r²SCAN predicts that Ti2Nb3Al3 in Pmmm has an interband imaginary permittivity ε″ at 3 eV of 19 and an interband imaginary permittivity ε″ at 5 eV of 8.5. r²SCAN predicts that ordered ScPt₂Ga₀.₅Al₀.₅ in P4/mmm has an interband imaginary permittivity ε″ at 0.5 eV of 58, an interband imaginary permittivity ε″ at 0.75 eV of 52, an interband imaginary permittivity ε″ at 1 eV of 51, an interband imaginary permittivity ε″ at 1.25 eV of 23, an interband imaginary permittivity ε″ at 1.5 eV of 11 and an interband imaginary permittivity ε″ at 2 eV of 4.8. r²SCAN gives MgTi₂Ir₃ in P4/mmm an interband imaginary permittivity ε″ at 3 eV of 22 and an interband imaginary permittivity ε″ at 5 eV of 13. r²SCAN predicts that DyFeSi in P4/nmm has an interband imaginary permittivity ε″ at 3 eV of 11 and an interband imaginary permittivity ε″ at 5 eV of 8.3. r²SCAN predicts that La₆RuRh in R3̄ has an interband imaginary permittivity ε″ at 0.5 eV of 63, an interband imaginary permittivity ε″ at 0.75 eV of 37, an interband imaginary permittivity ε″ at 1 eV of 41, an interband imaginary permittivity ε″ at 1.25 eV of 33, an interband imaginary permittivity ε″ at 1.5 eV of 26 and an interband imaginary permittivity ε″ at 2 eV of 18. r²SCAN predicts that MnNi5Ge in P4/mmm has an interband imaginary permittivity ε″ at 3 eV of 12 and an interband imaginary permittivity ε″ at 5 eV of 7.9. r²SCAN gives NbMnB in P6̄2m an interband imaginary permittivity ε″ at 0.5 eV of 28, an interband imaginary permittivity ε″ at 0.75 eV of 17, an interband imaginary permittivity ε″ at 1 eV of 24, an interband imaginary permittivity ε″ at 1.25 eV of 26, an interband imaginary permittivity ε″ at 1.5 eV of 30 and an interband imaginary permittivity ε″ at 2 eV of 40. r²SCAN gives ScCuZn in Amm2 an interband imaginary permittivity ε″ at 3 eV of 8.8 and an interband imaginary permittivity ε″ at 5 eV of 8.6. r²SCAN predicts that Ca2Cu3ZnGe4 in P-4m2 has an interband imaginary permittivity ε″ at 3 eV of 13 and an interband imaginary permittivity ε″ at 5 eV of 7.6. r²SCAN gives Sc₃TiTa₃N₈ in R3̄m an interband imaginary permittivity ε″ at 3 eV of 8.3 and an interband imaginary permittivity ε″ at 5 eV of 5.4. r²SCAN predicts that Au4SnSb3 in Pm-3m has an interband imaginary permittivity ε″ at 0.5 eV of 48, an interband imaginary permittivity ε″ at 0.75 eV of 52, an interband imaginary permittivity ε″ at 1 eV of 30, an interband imaginary permittivity ε″ at 1.25 eV of 27, an interband imaginary permittivity ε″ at 1.5 eV of 24 and an interband imaginary permittivity ε″ at 2 eV of 23. r²SCAN gives Ca₃Mg₂In₂ in Immm an interband imaginary permittivity ε″ at 3 eV of 8.0 and an interband imaginary permittivity ε″ at 5 eV of 3.7. r²SCAN predicts that Ca₂Ir₄GaSi₃ in P4̄m2 has an interband imaginary permittivity ε″ at 0.5 eV of 63, an interband imaginary permittivity ε″ at 0.75 eV of 41, an interband imaginary permittivity ε″ at 1 eV of 37, an interband imaginary permittivity ε″ at 1.25 eV of 32, an interband imaginary permittivity ε″ at 1.5 eV of 23 and an interband imaginary permittivity ε″ at 2 eV of 16. r²SCAN predicts that NbW₂Si₆ in C222 has an interband imaginary permittivity ε″ at 3 eV of 21 and an interband imaginary permittivity ε″ at 5 eV of 22. r²SCAN gives ordered Ta₀.₂₅Nb₀.₇₅Ir in Pmma an interband imaginary permittivity ε″ at 3 eV of 24 and an interband imaginary permittivity ε″ at 5 eV of 14. r²SCAN gives PrRh3B2 in P6/mmm an interband imaginary permittivity ε″ at 0.5 eV of 30, an interband imaginary permittivity ε″ at 0.75 eV of 33, an interband imaginary permittivity ε″ at 1 eV of 27, an interband imaginary permittivity ε″ at 1.25 eV of 32, an interband imaginary permittivity ε″ at 1.5 eV of 28 and an interband imaginary permittivity ε″ at 2 eV of 16. r²SCAN predicts that CrCo₂Zn in P4/mmm has an interband imaginary permittivity ε″ at 0.5 eV of 43, an interband imaginary permittivity ε″ at 0.75 eV of 29, an interband imaginary permittivity ε″ at 1 eV of 26, an interband imaginary permittivity ε″ at 1.25 eV of 27, an interband imaginary permittivity ε″ at 1.5 eV of 29 and an interband imaginary permittivity ε″ at 2 eV of 34. r²SCAN gives YIr₂Al₉ in I4₁/amd an interband imaginary permittivity ε″ at 3 eV of 17 and an interband imaginary permittivity ε″ at 5 eV of 11. r²SCAN gives AuSb in Cm an interband imaginary permittivity ε″ at 3 eV of 6.9 and an interband imaginary permittivity ε″ at 5 eV of 3.2. r²SCAN gives NiPdIn₄ in I4/mcm an interband imaginary permittivity ε″ at 3 eV of 14 and an interband imaginary permittivity ε″ at 5 eV of 6.0. r²SCAN predicts that Zn4Ga7Al in P-3m1 has an interband imaginary permittivity ε″ at 0.5 eV of 129, an interband imaginary permittivity ε″ at 0.75 eV of 77, an interband imaginary permittivity ε″ at 1 eV of 44, an interband imaginary permittivity ε″ at 1.25 eV of 29, an interband imaginary permittivity ε″ at 1.5 eV of 30 and an interband imaginary permittivity ε″ at 2 eV of 31. r²SCAN gives SrCaPtZn in Amm2 an interband imaginary permittivity ε″ at 0.5 eV of 51, an interband imaginary permittivity ε″ at 0.75 eV of 36, an interband imaginary permittivity ε″ at 1 eV of 24, an interband imaginary permittivity ε″ at 1.25 eV of 20, an interband imaginary permittivity ε″ at 1.5 eV of 14 and an interband imaginary permittivity ε″ at 2 eV of 13. r²SCAN predicts that Ti3Fe2 in P4/mmm has an interband imaginary permittivity ε″ at 0.5 eV of 44, an interband imaginary permittivity ε″ at 0.75 eV of 41, an interband imaginary permittivity ε″ at 1 eV of 30, an interband imaginary permittivity ε″ at 1.25 eV of 24, an interband imaginary permittivity ε″ at 1.5 eV of 26 and an interband imaginary permittivity ε″ at 2 eV of 32. r²SCAN gives Ni₆GaSi in P4/mmm an interband imaginary permittivity ε″ at 0.5 eV of 28, an interband imaginary permittivity ε″ at 0.75 eV of 71, an interband imaginary permittivity ε″ at 1 eV of 81, an interband imaginary permittivity ε″ at 1.25 eV of 68, an interband imaginary permittivity ε″ at 1.5 eV of 49 and an interband imaginary permittivity ε″ at 2 eV of 26.